DFT (r2SCAN) predicts that orthorhombic CaIrSn (Pnma, no. 62) has a calculated E_gap with SO coupling of 0.00 eV.
DFT (r2SCAN) gives YHfFe4 (F-43m) a calculated E_gap with SO coupling of 0.00 eV.
hybrid DFT (HSE06) gives monoclinic HgGeSe (P2₁/m, no. 11) a calculated E_gap with SO coupling of 0.00 eV.
DFT (r2SCAN) predicts that Ba4GaBi (C2/c) has a calculated E_gap with SO coupling of 0.00 eV.
DFT (r2SCAN) predicts that hexagonal SrCaPt₈B₂ (P6/mmm, no. 191) has a calculated E_gap with SO coupling of 0.00 eV.
DFT (r2SCAN) gives orthorhombic NiIrB (Fdd2, no. 43) a calculated E_gap with SO coupling of 0.00 eV.
DFT (r2SCAN) gives tetragonal ZrTa₂Al₄ (I4/mmm, no. 139) a calculated E_gap with SO coupling of 0.00 eV.
DFT (r2SCAN) gives RhPd3Pt2 (P4/mmm) a calculated E_gap with SO coupling of 0.00 eV.